First-principles data

r²SCANh run on HgTeO3 (P-1) finished: calculated E_g = 3.4 eV
DFT-r2SCAN run on (210) cubic perovskite RbPaO3 surface finished: surface energy σ = 1.1 J/m²